Computed values

Mg₃Zn₃SSe₅ (#8), 2 + 2 superlattice by r2SCAN → me* 0.18 mₑ